DFT results

| compound | symmetry | system | method | remark | Bader charge of Na (at the transition state) [e] | magnetic moment of Na (at the transition state) [μB] | relaxation volume (at the transition state) [Å³] | shortest Na-B distance (at the transition state) [Å] | shortest Na-Ta distance (at the transition state) [Å] |
|---|---|---|---|---|---|---|---|---|---|
| TaB2 | P6/mmm | vacancy-mediated migration of sodium, on Ta's site, paired with a vacancy of Ta | r2SCAN meta-GGA | a structure wasn't relaxed in its final electronic state | 0.79 | 0 | 4.9 | 2.42 | 3.05 |